r2SCAN run on a-InGaZnO4 (cooling rate 3 K/ps), Zn atom (bonded to 3 O; to 4 O without the defect; 2.54 Å from the defect) at interstitial H (charge -1; as a hydroxyl; nearest metals Zn at 2.5 Å, Zn at 2.6 Å, Ga at 2.7 Å, Zn at 2.8 Å and Ga at 3.2 Å) (remark: such values missed their lab check; a learned potential made the glass; metals trap two of the electrons, and in HSE06 such forms are almost never as stable as charge +1; includes a lasting rearrangement of the glass) finished: ⁶⁷Zn C_Q = 15.0 MHz, quadrupole asymmetry parameter η = 0.87